Simulation summary

formula & space group & case & functional & remark & result \\
\hline
rhombohedral Ni$_{3}$IrTi$_{4}$ & No. 166 & -0.8% equibiaxial strain in (0001) & HSE03 & - & N(E) within ~0.2 eV of E$_{F}$ 0.871 states/eV per atom; elastic strain energy 1.050 meV atom⁻¹; average of the two in-plane principal stresses (tension taken as positive) -1.650 GPa \\
tetragonal PdZr$_{2}$Si$_{2}$ & No. 127 & - & r²SCAN+rVV10 & doubtful: the average over energy may be far from the value at the Fermi level itself, and can even change the other way & N(E) within ~0.2 eV of E$_{F}$ 0.369 states/eV per atom \\